We ran r²SCAN+rVV10 on GaN(0001), with three F for every four top Ga atoms, after replacing 3.8 N per nm² by 3 F each (surface unit cell of 1.05 nm²) (remark: a rebuilt layer, which a real surface needn't reach; from a provisional projection; the polar slab has an unscreened field) and found that its ICOHP_avg(F–Ga) for introduced F bound to 2 Ga (the highest of them more than 0.6 Å above that F) is -4.32 eV and its mean ICOBI per F–Ga bond for added F coordinated to 2 Ga and lying more than 0.6 Å below at least one of them is 0.37.